Simulation summary

Compound & Symmetry & Functional & Calculated minimum direct band gap [eV] \\
\hline
TaCl4 & C2/m & DFT-LDA & 1.040 \\